DFT results

intermetallic Ti₅Co₄Cu (P4/mmm) / PBEsol / cell volume per atom 12.9 Å³/atom
intermetallic Y₂Ir₃Zn (R3̄m), V_Y[0] defect, 24-site supercell, all Δμ = 0 relative to the elemental phases / HSE06 (remark: doubtful: it includes the strain energy of another functional's geometry) / defect formation energy 3.02 eV
PbSe₂ (lead selenide) (Pa3̄), (1 1 0) slab, 7.6 Å thick layer / TM / vacuum work function 4.65 eV
Sc4Zn (I4/mmm) / r²SCAN / a 3.272 angstrom / unit cell dimension c 21.12 angstrom / density 3.602 g/cc / average nearest-neighbor distance ⟨dNN⟩ 3.032 angstrom / minimum atomic pair distance r_min 2.872 angstrom
intermetallic NbCo₅ (F4̄3m), Bᵢ[0] defect, Nb-rich environment, 24 atoms per supercell / HSE06 (remark: doubtful: it includes the strain energy of another functional's geometry) / defect formation energy 1.41 eV
La₂OSe₂ (1 1 0) surface (Cmc2₁), 12.0 Å thick layer / SevenNet-0 (machine-learned potential) / surface energy σ 0.71 J/m²
KCrS₂ (potassium chromium sulfide) (R3m), Oᵢ[0] defect, 28 atoms/cell / B3PW91 / calculated largest Eg near the Fermi energy 2.768 eV / calculated energy separation between the highest filled and lowest empty states 2.768 eV / total spin magnetic moment of the cell 21 μ_B / maximum spin magnetic moment on a single atom 3.078 μ_B
Cd₄ZnS₄Se (0 1 0) surface (Imm2), 8.1 Å thick layer / HSE06 / calculated lowest direct band-gap energy E_dir 2.468 eV
MgPdAu6 (Fmmm), (110) surface, 11.7 Å film / WC (remark: doubtful: it includes the strain energy of another functional's geometry) / surface energy σ 1.07 J/m²
intermetallic CoCu₃ (C2/m) / WC / density of states within about 0.2 eV of the Fermi energy 0.889 states/eV per atom / mean Fermi speed 2.849 10⁵ m/s / degree of spin polarisation around EF -61.38 % / maximum spin magnetic moment on a single atom 1.504 μ_B
Rb2NaIrBr6 (P-3m1) / HSE06 / cell volume per atom 35.0 Å³/atom
LiSrCrF6 (P312), neutral Sr interstitial, 27-atom cell, from the pure elements / HSE06 (remark: doubtful: it includes the strain energy of another functional's geometry) / defect formation energy -0.79 eV
intermetallic HfTi₃MoIr₃ (C2/c) / r²SCAN / mean separation ⟨d⟩ between titanium and its 14 closest neighbors 2.904 angstrom / mean separation ⟨d⟩ between hafnium and its 14 closest neighbors 2.921 angstrom
intermetallic MnAu₃ (0001) surface (P6₃/mmc), 7.0 Å thick layer / PBEsol+SOC (remark: not the ground state) / magnetic moment 1.18 μ_B/atom
LaMnSbO₆ (112̄0) surface (P312), 5.1 Å thick layer / TASK / magnetic moment 0.33 μ_B/atom
UO₂Cl, sheet / HSE06 / EA 5.12 eV